DFT results

| compound | space group | functional | remark | energy of mixing from AuAgPd2In2 and AuZnPd2In2 in the P3m1 structure [meV/atom] |
|---|---|---|---|---|
| monoclinic Au2ZnAgPd4In4 | Cm, #8 | AM05 | doubtful: it includes the strain energy of another functional's geometry | -0.753 |